Simulation summary

ZnWO4 [P2/c]; RPA@r2SCAN; formation energy -2.09 eV per atom; vs observed: formation enthalpy = -1273.8 kJ/mol (monoclinic, 298 K)
Y2VIr3 [R-3m]; PET-OMat-S (machine-learned potential); formation energy -0.79 eV per atom
TiTaW2Mo4 [P4/mmm]; r²SCAN; formation energy -0.14 eV per atom
BaSr4Ca [P4/mmm]; SCAN+rVV10; formation energy 0.01 eV per atom
MgCrO4 [I41/amd]; r²SCAN; formation energy -2.15 eV per atom; vs observed: MgCrO4 (phase not stated): formation enthalpy = -321.1 kcal/mol (298 K)
Au5Pt [P4/mmm]; HSE06; formation energy 0.01 eV per atom
SnGe2STe2 [P3m1]; r2SCAN-L; formation energy -0.18 eV per atom
LiCo2GaO4 [I-42m]; HSE06; formation energy -1.82 eV per atom
WNi3 [Pm-3n]; PBEsol; formation energy -0.09 eV per atom
GeC [Ama2]; rev-vdW-DF2; formation energy 0.84 eV per atom
In2Sn2IBr5 [Cm]; r2SCAN+SOC; formation energy -0.84 eV per atom
Al2Si2SO5 [Cm]; PBEsol; formation energy -2.38 eV per atom
MgRuAs [P4/nmm]; r2SCAN+SOC; formation energy -0.46 eV per atom
Pd7Hg [Fm-3m]; PET-MAD-S 1.6 (machine-learned potential); formation energy -0.06 eV per atom
SrMgAl2 [R3m]; SevenNet-l3i5 (machine-learned potential); formation energy -0.16 eV per atom
Ru2IrAg [Pmmm]; vdW-DF3-opt2; formation energy 0.37 eV per atom
InGaSb2 [Cm]; r2SCAN+SOC (remark: doubtful: it includes the strain energy of another functional's geometry); formation energy -0.21 eV per atom
LuSc2Co3C6 [C2]; HSE06; formation energy -0.26 eV per atom
K3RbGe2As4 [Cm]; PBEsol; formation energy -0.38 eV per atom
ZrAuLi [I4mm]; SevenNet-0 (machine-learned potential) (remark: doubtful: it relaxed to a cell whose proportions differ from the given one's by over 8%); formation energy -0.34 eV per atom
Mg2InRu3Ir3Sn3 [Imm2]; r2SCAN+SOC; formation energy -0.25 eV per atom
KTaN2 [I-42d]; PET-MAD-S 1.6+D3(BJ) (machine-learned potential); formation energy -1.17 eV per atom
Na2GaAlO4 [I-4]; PBEsol; formation energy -2.27 eV per atom
alpha-Cr2Zr; optPBE-vdW; formation energy -0.04 eV per atom